Simulation summary

Ir(100) with adsorbed CH3CHCHCH2 was studied in rev-vdW-DF2 (remark: this method missed its lab check), where its formation energy ΔE_f with respect to gaseous CH4 and H2 equals 1.72 eV.